First-principles data

LaPd4CuIn2 [R-3m]
functional: r²SCAN
interband ε2 (0.5 eV): 101
interband ε2 (0.75 eV): 56
interband ε2 (1 eV): 37
interband ε2 (1.25 eV): 27
interband ε2 (1.5 eV): 16
interband ε2 (2 eV): 10

Nb3Mn [Immm]
functional: r²SCAN
interband ε2 (0.5 eV): 106
interband ε2 (0.75 eV): 85
interband ε2 (1 eV): 63
interband ε2 (1.25 eV): 51
interband ε2 (1.5 eV): 40
interband ε2 (2 eV): 27

Ag5S2F [Cm]
functional: r²SCAN
interband ε2 (0.5 eV): 1.4
interband ε2 (0.75 eV): 4.8
interband ε2 (1 eV): 8.0
interband ε2 (1.25 eV): 8.7
interband ε2 (1.5 eV): 7.3
interband ε2 (2 eV): 7.2

Sc4Bi3Se [Cmmm]
functional: r²SCAN+rVV10
interband ε2 (3 eV): 13
interband ε2 (5 eV): 8.0

NiHg [Pm-3m]
functional: r²SCAN
interband ε2 (3 eV): 21
interband ε2 (5 eV): 11

Ru2Sn3 [P-4c2]
functional: r²SCAN
interband ε2 (3 eV): 17
interband ε2 (5 eV): 19

La2AgAu4Zn3 [P-4m2]
functional: r²SCAN
interband ε2 (3 eV): 7.5
interband ε2 (5 eV): 6.8

Sr10Si10O [Immm]
functional: r²SCAN
interband ε2 (0.5 eV): 16
interband ε2 (0.75 eV): 11
interband ε2 (1 eV): 7.3
interband ε2 (1.25 eV): 6.5
interband ε2 (1.5 eV): 8.1
interband ε2 (2 eV): 11

CaLa2As2 [P4/mbm]
functional: r²SCAN+rVV10
interband ε2 (0.5 eV): 9.8
interband ε2 (0.75 eV): 14
interband ε2 (1 eV): 15
interband ε2 (1.25 eV): 13
interband ε2 (1.5 eV): 8.4
interband ε2 (2 eV): 8.3

Na15Pb4 [I-43d]
functional: r²SCAN
interband ε2 (0.5 eV): 9.6
interband ε2 (0.75 eV): 10
interband ε2 (1 eV): 21
interband ε2 (1.25 eV): 29
interband ε2 (1.5 eV): 25
interband ε2 (2 eV): 16

ThPo2Cl2 [C2/m]
functional: r²SCAN+rVV10
interband ε2 (0.5 eV): 1.2
interband ε2 (0.75 eV): 4.0
interband ε2 (1 eV): 17
interband ε2 (1.25 eV): 5.5
interband ε2 (1.5 eV): 3.4
interband ε2 (2 eV): 2.6

ZrPdGa2 [Cmcm]
functional: r²SCAN
interband ε2 (3 eV): 14
interband ε2 (5 eV): 13

Ca4Rh2Zn3 [C2/m]
functional: r²SCAN
interband ε2 (0.5 eV): 67
interband ε2 (0.75 eV): 44
interband ε2 (1 eV): 29
interband ε2 (1.25 eV): 23
interband ε2 (1.5 eV): 16
interband ε2 (2 eV): 10

Sc2HfP3 [C2/m]
functional: r²SCAN
interband ε2 (3 eV): 12
interband ε2 (5 eV): 9.4

CmAuAl4Ge2 [R-3m]
functional: r²SCAN
interband ε2 (3 eV): 19
interband ε2 (5 eV): 11

NpSi [Pnma]
functional: r²SCAN
interband ε2 (0.5 eV): 29
interband ε2 (0.75 eV): 26
interband ε2 (1 eV): 22
interband ε2 (1.25 eV): 20
interband ε2 (1.5 eV): 18
interband ε2 (2 eV): 16

SrFe3Si2 [P63/mmc]
functional: r²SCAN
interband ε2 (0.5 eV): 41
interband ε2 (0.75 eV): 20
interband ε2 (1 eV): 17
interband ε2 (1.25 eV): 18
interband ε2 (1.5 eV): 19
interband ε2 (2 eV): 10

V5MoRu2 [I4/mmm]
functional: r²SCAN
interband ε2 (3 eV): 32
interband ε2 (5 eV): 13

LaRuGa [P4/nmm]
functional: r²SCAN
interband ε2 (0.5 eV): 42
interband ε2 (0.75 eV): 31
interband ε2 (1 eV): 22
interband ε2 (1.25 eV): 24
interband ε2 (1.5 eV): 22
interband ε2 (2 eV): 24

CoNi2Pt [P4/mmm]
functional: r²SCAN
interband ε2 (3 eV): 15
interband ε2 (5 eV): 5.8

La4Rh2I [R-3m]
functional: r²SCAN+rVV10
interband ε2 (3 eV): 11
interband ε2 (5 eV): 7.5

YSe (yttrium monoselenide) [P63/mmc]
functional: r²SCAN
interband ε2 (3 eV): 1.7
interband ε2 (5 eV): 6.8

Mg15In [P-6m2]
functional: r²SCAN
interband ε2 (0.5 eV): 154
interband ε2 (0.75 eV): 111
interband ε2 (1 eV): 88
interband ε2 (1.25 eV): 49
interband ε2 (1.5 eV): 25
interband ε2 (2 eV): 9.4

MnPtCuGa [F-43m]
functional: r²SCAN
interband ε2 (3 eV): 10
interband ε2 (5 eV): 7.2